DFT results

At the LDA level, an SnS-type monolayer of SnSe (at +4% biaxial strain, in a form that is relaxed from a start with the two planes slid opposite ways, and the metals close together between the chalcogens, on the polar form's lattice) (remark: not checked against measurements) shows an energy relative to the polar phase of 299.16 meV per 4-atom cell.
According to LDA, an SnS-type monolayer of GeSe (at -2% biaxial strain, in a form that is relaxed from a start with the two planes slid opposite ways, and the metals close together between the chalcogens, on the polar form's lattice) (remark: not checked against measurements) has an energy relative to the polar phase of 112.89 meV per 4-atom cell.
At the LDA level, SnS-type Ge2SSe monolayer, GeS side up and GeSe side down (nonpolar reference, at the polar phase's lattice) (remark: not checked against measurements) shows an energy relative to the polar phase of 67.57 meV per 4-atom cell.
According to r²SCAN, an SnS-type monolayer of SiSe (in a form with the polar displacement along the diagonal, on its own relaxed lattice) (remark: not checked against measurements; the gap closes away from the polar form, so it's sensitive to the k-mesh; the gap closes, so it's sensitive to the k-mesh) has an energy relative to the polar phase of 220.55 meV per 4-atom cell.
According to r2SCAN+rVV10, a monolayer of SnS-type PbSnSe2 whose upper sublayer holds Sn and Se and whose lower sublayer holds Pb and Se (nonpolar reference, at the polar phase's lattice) (remark: not checked against measurements) has an energy relative to the polar phase of 21.75 meV per 4-atom cell.
At the LDA level, a monolayer of SnS-type SnGeSe2 whose upper sublayer holds Ge and Se and whose lower sublayer holds Sn and Se (polar shift along the rectangular-cell diagonal, fully relaxed) (remark: not checked against measurements) shows an energy relative to the polar phase of 7.84 meV per 4-atom cell.
At the LDA level, a monolayer of SnS-type PbSnTe2 whose upper sublayer holds Sn and Te and whose lower sublayer holds Pb and Te (zero-polarization structure, full cell relaxation) (remark: not checked against measurements; it has no polar well) shows an energy relative to the polar phase of 0.01 meV per 4-atom cell.
According to HSE06 on r2SCAN+rVV10 geometries, SnS-type Sn2SeTe monolayer, SnSe side up and SnTe side down (nonpolar reference, at the polar phase's lattice) (remark: not checked against measurements) has an energy relative to the polar phase of 97.79 meV per 4-atom cell.